First-principles data

According to r²SCAN with the coupling to phonons, YHf$_2$N$_3$ [P-3m1, no. 164] has a linear specific heat coefficient at the r2SCAN level of 5.57 mJ/(mol K²).